Crystal & Symmetry & Functional & Remark & Energy of mixing from AlCu and AlNi in the C2/m structure [meV/atom] \\
\hline
Al5Cu4Ni & C2/m & r2SCAN & doubtful: it includes the strain energy of another functional's geometry & -7.288 \\
Al5CuNi4 & C2/m & r2SCAN & doubtful: it includes the strain energy of another functional's geometry & -28.43 \\